Calculated properties

crystal & space group & case & functional & remark & substitutional energy [eV] \\
\hline
ordered Sn0.5Ge0.5BrI & P2/m & point defect Ga_Sn, 1-in-4 replacement & rVV10 & - & 0.72 \\
Ti4Co4SbAs3 & P-43m & Ta substituting for Ti (site 1 of 2), 1 in 8 & DFT-PBE & - & 1.56 \\
AuBe5-type Ni5Zr & F-43m & point defect Hf_Zr, 1-in-4 replacement & DFT-PBE & - & -0.09 \\
ordered Ga1.5Al0.5O3 & R3 & point defect In_Al, 1-in-4 replacement & PET-OMat-S (machine-learned potential) & - & 4.24 \\
SnHfSi2O8 & I-4m2 & point defect Sb_Si (site 2 of 2), 1-in-6 replacement & PET-OMat-S (machine-learned potential) & - & 6.94 \\
hexagonal HfB2 & - & point defect N_B, 1-in-16 replacement & PET-OMat-S (machine-learned potential) & - & 2.97 \\
ThOs2B2 & Fddd & Zr substituting for Th, 1 in 6 & r2SCAN+D3(BJ)-ATM & doubtful: it includes the strain energy of another functional's geometry & 1.21 \\
SnZrSe4 & P2/m & point defect In_Sn, 1-in-4 replacement & DFT (r2SCAN) & doubtful: it includes the strain energy of another functional's geometry & -0.03 \\
CdNaSb & Pnma & point defect Ga_Cd, 1-in-8 replacement & DFT (r2SCAN) & - & 0.69 \\
PtPdSrAs2 & Cmme & point defect Zn_Pt, 1-in-6 replacement & SCAN & doubtful: it includes the strain energy of another functional's geometry & 1.09 \\
ordered PtS1.5Te0.5 & P3m1 & point defect As_S (site 2 of 3), 1-in-12 replacement & PBE+D3(BJ) & - & 0.29 \\
half-Heusler SnPtTi & F-43m & substitutional vanadium impurity at the Ti site, 1-in-8 replacement & AM05 & doubtful: it includes the strain energy of another functional's geometry & 1.88 \\
InGa2AlAs4 & R3m & N substituting for As (next to 4 Ga), 1 in 16 & PET-MAD-S 1.6+D3(BJ) (machine-learned potential) & - & 1.69 \\
δ-SnAu & P6_3/mmc & point defect Zn_Sn, 1-in-16 replacement & BLYP & doubtful: it includes the strain energy of another functional's geometry & 0.07 \\
Ga2ZnSe4 & I-4 & point defect Al_Zn, (001)-oriented, in-plane biaxial strain of +3%, 1 of 5 sites doped & DFT-PBE & doubtful & 0.38 \\
ordered GaTe0.25Se0.25S0.5 & P3m1 & point defect Sb_Te, 1-in-4 replacement & PBE+D3(BJ) & - & 0.88 \\